{"compound": "oxidation of the Si–H bond in the SiGe cluster model Si(GeH₃)₃–H by HO₂⁻ in water", "system": "with 3 extra water molecules treated explicitly, 1 mol L⁻¹ etchant, oxidation via a multistep mechanism", "method": "r2SCAN-D4/SMD//B3LYP-D4", "remark": "this method missed its lab check", "overall free-energy barrier ΔG‡ (25 °C, largest climb from the reactants or any earlier minimum) [kJ mol⁻¹]": 46.2, "log10(k_Eyring/s⁻¹) per bond at 25 °C with 1 mol/L etchant": 4.7}
{"compound": "cleavage of the Ga–Sb bond by HCl in water for the GaCl₂(H₂O)-SbH₂ cluster model of GaSb", "system": "pathway with the new ligand coordinating to the metal first, 3 additional explicit waters, preformed etchant complex at 1 mol/L", "method": "ωB97M-V/SMD//B3LYP-D4", "remark": "this method missed its lab check; the metal has fewer neighbors than in many solids, so may react far more easily than its film; the metal may hold too few waters; ωB97M-V's barriers on metals are below measured ones", "overall free-energy barrier ΔG‡ (25 °C, largest climb from the reactants or any earlier minimum) [kJ mol⁻¹]": 70.4, "log10 of the pseudo-first-order Eyring rate constant per bond in s⁻¹ at 25 °C and 1 mol/L preassociated etchant": 0.5}
{"compound": "aqueous cleavage of the Si-N bond of Si(OH)3-N(SiH3)2 (a cluster model of silicon nitride) by NH2OH (by its O)", "system": "associative pathway, 3 additional explicit waters, etchant concentration 1 mol/L", "method": "LC-ωPBE-D3(BJ)/SMD//B3LYP-D4", "remark": "this method missed its lab check; ωB97M-V's Si-N barriers are far below those from measured etch rates", "overall free-energy barrier ΔG‡ (25 °C, largest climb from the reactants or any earlier minimum) [kJ mol⁻¹]": 79.5, "log10(k_Eyring/s⁻¹) per bond at 25 °C with 1 mol/L etchant": -1.1}
{"compound": "aqueous cleavage of the B-O bond of B(OH)2-OPO(OH)2 (a cluster model of borophosphosilicate glass) by HF2⁻", "system": "associative pathway, 3 additional explicit waters, etchant concentration 1 mol/L", "method": "ωB97M-V/SMD//B3LYP-D4", "remark": "this method missed its lab check", "overall free-energy barrier ΔG‡ (25 °C, largest climb from the reactants or any earlier minimum) [kJ mol⁻¹]": 33.1, "log10(k_Eyring/s⁻¹) per bond at 25 °C with 1 mol/L etchant": 7.0}
{"compound": "Ga(OH)₂(H₂O)–SbH₂ + H2O (aqueous Ga–Sb cleavage, GaSb cluster model)", "system": "hydrolysis in pure water, 3 additional explicit water molecules", "method": "ωB97M-V/C-PCM//B3LYP-D4", "remark": "this method missed its lab check; the metal has fewer neighbors than in many solids, so may react far more easily than its film; the metal may hold too few waters; ωB97M-V's barriers on metals are below measured ones", "overall free-energy barrier ΔG‡ (25 °C, largest climb from the reactants or any earlier minimum) [kJ mol⁻¹]": 118.7, "log₁₀(k_TST/s⁻¹) per bond (pure H₂O, 25 °C)": -8.0}
{"compound": "Si–N scission by HF₂⁻(aq) in SiH₃-NHSiH₃ (H-rich nitride/polysilazane cluster model)", "system": "associative pathway, 3 additional explicit waters, etchant concentration 1 mol/L", "method": "LC-ωPBE-D3(BJ)/SMD//B3LYP-D4", "remark": "this method missed its lab check; ωB97M-V's Si-N barriers are far below those from measured etch rates", "overall free-energy barrier ΔG‡ (25 °C, largest climb from the reactants or any earlier minimum) [kJ mol⁻¹]": 47.2, "log10(k_Eyring/s⁻¹) per bond at 25 °C with 1 mol/L etchant": 4.5}
{"compound": "the aqueous oxidation of the Si-Ge bond of SiH2(OH)-Ge(SiH3)3 (a cluster model of SiGe) by peracetic acid", "system": "3 further explicit waters, etchant at 1 mol/L, an alternative to the lowest path found, one-step oxidation", "method": "LC-ωPBE-D3(BJ)/SMD//B3LYP-D4", "remark": "this method missed its lab check; ωB97M-V's barriers for Ge and SiGe are far above those from measured etch rates", "overall free-energy barrier ΔG‡ (25 °C, largest climb from the reactants or any earlier minimum) [kJ mol⁻¹]": 132.6}
{"compound": "oxidation by aqueous HO₂⁻ of the Si-Si bond at a (100)-like SiH₂-Si edge site of the H-terminated Si10 cage model of silicon", "system": "with 3 extra water molecules treated explicitly, 1 mol L⁻¹ etchant, oxidation via a multistep mechanism", "method": "r2SCAN-D4/SMD//B3LYP-D4", "remark": "this method missed its lab check", "overall free-energy barrier ΔG‡ (25 °C, largest climb from the reactants or any earlier minimum) [kJ mol⁻¹]": 31.9, "log10(k_Eyring/s⁻¹) per bond at 25 °C with 1 mol/L etchant": 7.2}
{"compound": "H₂SO₄-assisted SiF₃-N(SiH₃)₂ + H2O reaction (aqueous Si–N cleavage, silicon nitride cluster model)", "system": "explicit solvation by 3 extra waters, 1 molar etchant in preassociated form, associative channel", "method": "ωB97M-V/SMD//B3LYP-D4", "remark": "this method missed its lab check; ωB97M-V's Si-N barriers are far below those from measured etch rates", "overall free-energy barrier ΔG‡ (25 °C, largest climb from the reactants or any earlier minimum) [kJ mol⁻¹]": 47.5, "log10 of the pseudo-first-order Eyring rate constant per bond in s⁻¹ at 25 °C and 1 mol/L preassociated etchant": 4.5}
{"compound": "Ge–H bond scission by HF(aq) in the Ge(SiH₃)₂F–H cluster model of SiGe", "system": "1 M etchant, 3 more waters treated explicitly, direct channel with no intermediate adduct, distinct from the lowest-lying path found", "method": "r2SCAN-D4/SMD//B3LYP-D4", "remark": "this method missed its lab check; ωB97M-V's barriers for Ge and SiGe are far above those from measured etch rates", "overall free-energy barrier ΔG‡ (25 °C, largest climb from the reactants or any earlier minimum) [kJ mol⁻¹]": 101.6}
{"compound": "SiF₃–OSi(OH)F₂ + H2O (aqueous Si–O cleavage, SiO₂ cluster model)", "system": "3 additional explicit water molecules, pure water, associative mechanism", "method": "ωB97M-V/SMD//B3LYP-D4", "remark": "this method missed its lab check", "overall free-energy barrier ΔG‡ (25 °C, largest climb from the reactants or any earlier minimum) [kJ mol⁻¹]": 26.3, "log₁₀(k_TST/s⁻¹) per bond (pure H₂O, 25 °C)": 8.2}
{"compound": "aqueous-phase acidic hydrolysis of the silicon–nitrogen bond by H₃O⁺ in silicon nitride modeled as the Si(NH₂)₂(OH)-N(SiH₃)₂ cluster", "system": "associative alternative to the lowest reaction path identified, at 1 M etchant with 3 more explicit waters", "method": "PBE0-D3(BJ)/SMD//B3LYP-D4", "remark": "this method missed its lab check; ωB97M-V's Si-N barriers are far below those from measured etch rates", "overall free-energy barrier ΔG‡ (25 °C, largest climb from the reactants or any earlier minimum) [kJ mol⁻¹]": 76.4}